| crystal | space group | system | method | remark | hole conductivity effective mass (directional harmonic mean) [m0] |
|---|---|---|---|---|---|
| GeSiO4 | I-4 | at the lattice parameters of SnSiO4 | GLLB-SC | doubtful | 3.747 |